Compound & Symmetry & System & Functional & Energy relative to the unstrained cell [meV/atom] & Mean in-plane stress, positive in tension [GPa] \\
\hline
tetragonal CsCaP (cesium calcium phosphide) & P4/nmm, No. 129 & under biaxial strain of +0.5% in the (001) plane & r2SCAN & 0.250 & 0.228 \\
tetragonal iron palladium & I4_1/amd, No. 141 & under biaxial strain of +1% in the (001) plane & MEAM (force field) & 1.117 & 1.292 \\
orthorhombic CdSnPAs & I2_12_12_1, No. 24 & (100) in-plane biaxial strain of +2%, no out-of-plane cell relaxation & N12 & 7.578 & 2.364 \\
monoclinic ordered In0.75Ga0.25Te0.25S0.75 & Pm, No. 6 & under biaxial strain of +0.5% in the (001) plane & PBEsol & 0.242 & 0.311 \\